the reaction Mo(NH)F6* → MoF6* + NH* on Mo/N-terminated β-Mo2N(001); rev-vdW-DF2; transition-state Mo–N bond length for the bond being broken: 2.23 Å; TS imaginary mode frequency with a frozen slab (absolute value): 69 1/cm; q_ads(TS), net Bader charge: -2.17 e; change in forward activation energy on including zero-point energy: -0.01 eV
reaction MoCpN* → Mo(Cp)* + N* on Mo(110); rev-vdW-DF2; transition-state Mo–N bond length for the bond being broken: 3.02 Å; TS imaginary mode frequency with a frozen slab (absolute value): 231 1/cm; q_ads(TS), net Bader charge: -1.77 e; change in forward activation energy on including zero-point energy: -0.03 eV